Simulation summary

According to r2SCAN molecular dynamics, the recoil ejection of Br from the surface of (100) silicon substrate, originally bare with buckled dimers in a p(2×2) pattern, that has taken up 0.8 × 10¹⁴ HBr/cm² (outermost Br coordinated to 1 Si of the surface, one run after a 4.988 eV kick straight out along the normal, lateral cell area 1.18 nm², 0 K) has a force pulling the Br back (at 16.19 fs) of 2.18 eV/Å, a force pulling the Br back (at 33.79 fs) of 2.11 eV/Å, a force pulling the Br back (at 53.59 fs) of 1.78 eV/Å, a force pulling the Br back (at 77.79 fs) of 1.25 eV/Å, a force pulling the Br back (at 106.39 fs) of 0.56 eV/Å and a force pulling the Br back (at 141.59 fs) of 0.29 eV/Å.